DFT results

[r²SCAN+rVV10] Mo1 Te4 Ti1 (P-6m2, hexagonal), neutral Te antisite on the Ti site, 24-atom simulation cell: D(E) averaged from about 0.4 eV below to about 0.4 eV above EF = 0.291 states/eV per atom
[DFT-r2SCAN] Au3 Ba2 Ga4 Ge1 (P-4m2, tetragonal), neutral Ge antisite on the Au site (4-fold site), 30-atom simulation cell: D(E) averaged from about 0.4 eV below to about 0.4 eV above EF = 0.435 states/eV per atom
[r²SCAN50] Mo3 Se5 Te3 W1 (Pm, monoclinic), neutral Se interstitial, 24-atom simulation cell (remark: doubtful: the cell, or its vacuum, may be too small for this result): calculated largest energy gap near the Fermi level = 2.728 eV, calculated energy gap between occupied and unoccupied states = 2.728 eV
[DFT-r2SCAN] Ta6Nb (C2/m), (100) surface, 5.1 Å film: surface energy per unit area = 2.79 J/m²
[DFT-PBEsol] Pt1 Sc6 Se2 (P-62m, hexagonal): D(E) averaged from about 0.2 eV below to about 0.2 eV above EF = 1.136 states/eV per atom, G_VRH = 39.32 GPa, Hill-averaged Young's modulus = 102.7 GPa, elastic stiffness constant C11 = 131.3 GPa, elastic stiffness constant C12 = 80.56 GPa, elastic stiffness constant C13 = 60.65 GPa
[DFT-r2SCAN] Cu1 Ga2 Ta1 (P4/mmm, tetragonal), Nb incorporated on the Ta sublattice, 1 out of 8: D(E) averaged from about 0.4 eV below to about 0.4 eV above EF = 0.208 states/eV per atom
[DFT-HSE06] Ge1 Sb2 Te4 (R3m, rhombohedral), Pd incorporated on the Ge sublattice, 1 out of 7 (remark: doubtful: it includes the strain energy of another functional's geometry): substitution energy = 0.12 eV
[DFT-r2SCAN] Al3 As5 In4 P2 (P1, triclinic), S incorporated on the As sublattice (site 2 of 5), 1 out of 10 (remark: doubtful): substitution energy = 0.23 eV
[DFT-HSE06] NiAs-type IrSn, Sb incorporated on the Ir sublattice, 16.7% Sb doping: D(E) averaged from about 0.4 eV below to about 0.4 eV above EF = 0.371 states/eV per atom
[DFT-r2SCAN] K3NbO8 (I-42m), Ba substituting for K (8-fold site), 1 in 12: unit-cell edge length a = 6.822 angstrom, lattice parameter c = 7.741 angstrom, average distance from the dopant site to its 8 nearest neighbors = 2.717 angstrom, per-atom volume change ΔV/V0 = 0.072 %
[DFT-r2SCAN] YNi4Zn8 (C2/m), Pd substituting for Ni, 1 in 8: substitution energy = -0.45 eV
[r²SCAN+D3(BJ)] SrI2 (R-3m), sheet, 2 layers: electron effective mass = 0.59 m_e
[r²SCAN+D3(BJ)] La2Zn2AlIn (Cm): D(E) averaged from about 0.4 eV below to about 0.4 eV above EF = 0.535 states/eV per atom, mixing energy relative to LaZnAl and LaZnIn in the C2/m structure = 5.742 meV/atom
[r²SCAN+rVV10] Ca1 Si1 Zn1 (P6_3/mmc, hexagonal): D(E) averaged from about 0.2 eV below to about 0.2 eV above EF = 0.200 states/eV per atom
[DFT-PBEsol] Au1 Ba1 La1 Te3 (P2_1/m, monoclinic), neutral Ba vacancy, 24-atom simulation cell: mean radial shift ⟨Δr⟩ of the defect's first neighbours (negative if inward) = 0.003 angstrom, max. displacement of host atoms = 0.102 angstrom
[DFT-r2SCAN] Cu1 Sn1 Zr1 (P31m, trigonal), neutral Sn vacancy (6-fold site), 27-atom simulation cell: mean radial shift ⟨Δr⟩ of the defect's first neighbours (negative if inward) = -0.112 angstrom, max. displacement of host atoms = 0.999 angstrom
[SCAN] MgCd4Se2Te3 (R3m): electron effective mass = 0.10 m_e
[DFT-PBEsol] Nb1 Ta1 W6 (Imm2, orthorhombic), (010) surface, 9.0 Å thick film: surface energy per unit area = 3.34 J/m²
[DFT-HSE06] A15 Mo3Ge (Pm-3n), Re substituting for Ge, 1 in 8: substitution energy = 1.61 eV
[DFT-r2SCAN] La1 P1 S1 (Pnma, orthorhombic), Si incorporated on the P sublattice, 6.25% Si doping: unit-cell edge length a = 5.748 angstrom, b = 5.644 angstrom, lattice parameter c = 17.33 angstrom, average distance from the dopant site to its 2 nearest neighbors = 2.277 angstrom, per-atom volume change ΔV/V0 = 0.253 %
[DFT-r2SCAN] La2Cu2O5 (P42/m), Hf substituting for La, 1 in 8: lattice parameter c = 5.557 angstrom, per-atom volume change ΔV/V0 = -1.903 %
[DFT-PBEsol] B1 Ge2 Mn6 (P-62m, hexagonal), neutral Mn vacancy (13-fold site), 27-atom cell, μi = μi(pure element) (remark: doubtful): E_f = 1.03 eV
[rMS-RPBEl] Ca3Mg4 (P63/m), (0001) surface, 13.6 Å film: D(E) averaged from about 0.2 eV below to about 0.2 eV above EF = 0.777 states/eV per atom
[DFT-HSE06] Cr1 Hf2 N3 (I4/mmm, tetragonal), (001) surface, 6.6 Å thick film: calculated band-gap energy = 0.00 eV
[SevenNet-0 (machine-learned potential)] Cl1 F6 K1 (R-3, rhombohedral), Br incorporated on the Cl sublattice, 1 out of 4: substitution energy = -2.52 eV
[DFT-r2SCAN] rock-salt CdO, Ni incorporated on the Cd sublattice, 1 out of 16 (remark: doubtful: the average over energy may be far from the value at the Fermi level itself, and can even change the other way): D(E) averaged from about 0.4 eV below to about 0.4 eV above EF = 0.205 states/eV per atom
[WC] Ag2 Co1 Cu2 (Fmmm, orthorhombic): total magnetic moment per atom = 0.31 μB per atom
[DFT (LDA)] Cd1 Mg1 Pb2 Se6 Sn2 (C2, monoclinic): mixing energy relative to PbCdSnSe3 and PbMgSnSe3 in the Imm2 structure = 0.609 meV/atom
[DFT (LDA)] Al3 Ir1 Ru2 Sc3 (P-62m, hexagonal), (10-10) surface, 11.7 Å thick film: WF = 3.67 eV
[SevenNet-0 (machine-learned potential)] Rb2KV3Cl18 (Imm2): bulk modulus B0 = 9 GPa
[DFT-HSE06] RhPdBi4 (P4/mmm): calculated band-gap energy = 0.00 eV
[AM05] Au3 Ga1 Sn1 (P2_1/m, monoclinic), (010) surface, 8.4 Å thick film: D(E) averaged from about 0.2 eV below to about 0.2 eV above EF = 0.368 states/eV per atom